Computed values

Task: estimate the PET-OMat-S (machine-learned potential) result for Sc5Al2N7 in C2/m (-1% biaxial strain in the (001) plane).
Answer: energy difference ΔE with respect to the unstrained lattice 3.086 meV/atom and mean in-plane stress (negative in compression) -4.673 GPa